With r2SCAN, we obtain for a Zn atom (bonded to 4 O; 3.58 Å from the defect) at an O vacancy (charge 0; the missing O was bonded to 1 In and 3 Zn; nearest metals Zn at 1.5 Å, Zn at 1.7 Å, In at 1.9 Å, Zn at 2.5 Å and Zn at 3.6 Å) in amorphous In-Ga-Zn-O (In:Ga:Zn = 1:1:4) (remark: not checked against measurements; a learned potential made the glass; with the core hole its sign may differ) an initial-state Zn 1s binding energy relative to the average for zinc in the defect-free film of 0.37 eV and an initial-state Zn 1s core-level shift (CLS) from the same atom's binding energy in the pristine structure of -0.07 eV.